Calculations on ZrV2Te6 (C2/m) with r2SCAN+rVV10 yield an exfoliation energy E_exf with the layer frozen at its bulk geometry of 25.9 meV/Å², an interlayer d-spacing of the bulk of 6.55 Å and a shortest distance between atoms in adjacent layers of 3.64 Å. With r²SCAN, we obtain for a (0 0 1)-oriented tetragonal Nb4WMo3 surface (P4/mmm, No. 123) (outermost layer Nb, subsurface W) a work function Φ of 3.88 eV. With r2SCAN with HSE06 band edges, we obtain for In incorporated on the Sn sublattice in tetragonal tin(II) oxysulfate (Sn2O(SO4)) (P-421c, No. 114) (Wyckoff site 8e at 0.02, 0.29, 0.76, growth conditions giving the lowest defect formation energy) a defect formation energy E^f for a mid-gap Fermi level of 1.21 eV. Calculations on a self-localized hole in triclinic Te3SeO8 (P-1, No. 2) with r2SCAN+rVV10 yield a self-trapping energy E_ST of 0.55 eV, an energy level above the valence band maximum of 1.45 eV, an energy cost of the lattice distortion of 0.90 eV and a hopping barrier of 0.55 eV. Calculations on the O vacancy next to Mg incorporated on the Ga sublattice in beta-gallium oxide (C2/m, No. 12) with HSE yield a metastable transition level ε(0/+) measured from the VBM of 3.45 eV, a metastable donor ionization energy (0/+) of 0.74 eV, a metastable acceptor ionization energy (−/0) of 2.58 eV and a metastable transition level ε(−/0) measured down from the CBM of 1.61 eV. Calculations on interstitial Pt (Pt_i) diffusion in silicon carbide (SiC) (3C, charge state 0) with CCSD(T) embedded in RPA+ (remark: this method missed its lab check) yield a 3D migration barrier of 2.37 eV. Calculations on the (100) surface of B2 ScCu (Pm-3m) (ending in Sc over Cu and, on the other side, ending in Cu over Sc) with r²SCAN yield a mean surface energy γ of 1.73 J/m2 and a directionally averaged mean tensile surface stress f of 1.0 N/m. With r2SCAN+rVV10 with HSE06 band edges, we obtain for Al incorporated on the Sb sublattice in rhombohedral antimony triiodide (R-3, No. 148) (remark: further charges may be stable) an unpaired electron count at charge 0 of 0.00, an unpaired electron count at charge -1 of 1 and an unpaired electron count at charge -2 of 0.00. With r²SCAN, we obtain for a (0 1 0)-oriented triclinic La8Cu3O16 surface (P1, No. 1) (outermost layer 2 O, subsurface La and, on the other side, outermost layer O, subsurface LaO) a mean surface energy γ of 0.91 J/m2 and a directionally averaged mean tensile surface stress f of 0.0 N/m. With r2SCAN+rVV10, we obtain for 12R-PbI2 (R-3m) a closest Pb–I contact distance of 3.24 Å. Calculations on a (0 1 0)-oriented orthorhombic CaRhSn2 surface (Cmcm, No. 63) (outermost layer Ca, subsurface 2 Sn) with r²SCAN yield a γ_surf of 0.71 J/m2. With r²SCAN, we obtain for a (0 1 0)-oriented surface of orthorhombic calcium ferrate(IV) (outermost layer CaO, subsurface O) a work function Φ of 3.23 eV. With r2SCAN+rVV10, we obtain for rhombohedral TlCaSeBr (R3m, No. 160) a vacuum level difference between the two sides of the monolayer of 1.80 eV, a monolayer thickness excluding van der Waals radii of 5.07 Å, a monolayer strain on release from the crystal of -0.5 %, an interlayer d-spacing of the bulk of 8.03 Å and a shortest distance between atoms in adjacent layers of 3.75 Å. Calculations on a (0 0 1)-oriented monoclinic Ca2ScWO6 surface (P21/c, No. 14) (outermost layer Ca2O2, subsurface 2 O, from the bulk band edges) with HSE yield an electron affinity χ of 1.22 eV. With HSE, we obtain for a (0 0 1)-oriented monoclinic C6H8Cl2O4Pb2 surface (P21/c, No. 14) (outermost layer Cl (out of HOCl), subsurface PbH (out of PbHCO), a half-occupied layer of H, HCl (out of HOCl), O (out of HOCl), a half-occupied layer of H, CO (out of PbHCO), C, C, C, C, PbHCO, 2 H, HOCl, HO (out of HOCl) and 2 H, from the bulk band edges) an electron affinity χ of 2.94 eV. Calculations on the (100) surface of Rb2PuO2Cl4 (C2/m) (ending in Rb over O, from the bulk band edges) with HSE yield an ionization potential (IP) of 7.19 eV.